Simulation summary

1. hcp Cd in P63/mmc: DFT-PBEsol (remark: without LO-TO splitting) highest Γ-point phonon frequency 104 cm-1